{"formula": "manganese aluminum silicide Mn₃Al₉Si", "sg": "#194", "case": "lead-for-aluminum substitution (13-fold site), site fraction 1/18", "xc": "r2SCAN+rVV10", "remark": "doubtful: the moment doesn't fit the electron count, so bands are partly filled on this k-mesh", "M_tot per cell [μ_B]": 10.79, "largest on-site spin moment [μ_B]": 2.119}
{"formula": "CdHgTe2", "sg": "I-42d", "case": "Au substituting for Cd, 1 in 8", "xc": "r²SCAN", "remark": "doubtful", "M_tot per cell [μ_B]": 0.250, "largest on-site spin moment [μ_B]": 0.038}
{"formula": "hexagonal La2O3", "sg": "P-3m1", "case": "Cd substituting for La, 1 in 18", "xc": "r²SCAN", "M_tot per cell [μ_B]": 1, "largest on-site spin moment [μ_B]": 0.176}
{"formula": "BiSeO", "sg": "I4/mmm", "case": "N substituting for O, 1 in 10", "xc": "PBEsol", "remark": "doubtful", "M_tot per cell [μ_B]": 0.496, "largest on-site spin moment [μ_B]": 0.042}
{"formula": "TlIO₃", "sg": "#160", "case": "neutral iodine on the thallium site, periodic cell with 45 atoms", "xc": "r2SCAN+rVV10", "M_tot per cell [μ_B]": 2, "largest on-site spin moment [μ_B]": 1.199}
{"formula": "Mg4CdZn3O8", "sg": "P1", "case": "neutral Zn vacancy (site 2 of 3), 32-atom cell", "xc": "r²SCAN", "M_tot per cell [μ_B]": 2, "largest on-site spin moment [μ_B]": 0.382}
{"formula": "pyrochlore In₂Ge₂O₇", "case": "rhenium-for-indium substitution, site fraction 1/8", "xc": "PBEsol", "remark": "doubtful", "M_tot per cell [μ_B]": 0.111, "largest on-site spin moment [μ_B]": 0.073}
{"formula": "scandium gallium aluminum nitride ScGaAlN₃", "sg": "#186", "case": "neutral aluminum vacancy, periodic cell with 36 atoms", "xc": "r²SCAN", "M_tot per cell [μ_B]": 3, "largest on-site spin moment [μ_B]": 0.674}